First-principles data

r²SCAN predicts that tetragonal Ni2ZrGe2 in I4/mmm has a density of electronic states g(E) within roughly 0.2 eV on either side of the Fermi level of 0.573 states/eV per atom.
r²SCAN gives SrRuAgP in P4/nmm a density of electronic states g(E) within roughly 0.2 eV on either side of the Fermi level of 0.442 states/eV per atom.
HSE gives the (110) surface of Heusler ScCu2Ga in Fm-3m (6.5 Å film) a density of electronic states g(E) within roughly 0.2 eV on either side of the Fermi level of 0.353 states/eV per atom.
LDA (VWN) predicts that tetragonal TiRhCu2 in I4/mmm has a density of electronic states g(E) within roughly 0.2 eV on either side of the Fermi level of 0.419 states/eV per atom and a ⟨v_F⟩ of 3.839 10⁵ m/s.